Calculated properties

Task: estimate the PBEsol+DMFT result for Li2AlRhO4 (space group P2/m).
Answer: largest persistent d-electron local moment in the paramagnet 0.028 Bohr magnetons and maximum instantaneous local moment of a d shell 0.988 Bohr magnetons

Task: estimate the PBEsol+DMFT result for tetragonal Fe2 Ta1 Zr1 (space group P4/mmm, no. 123).
Answer: largest persistent d-electron local moment in the paramagnet 0.619 Bohr magnetons, maximum instantaneous local moment of a d shell 1.796 Bohr magnetons and m*/m<sub>band</sub> 1.905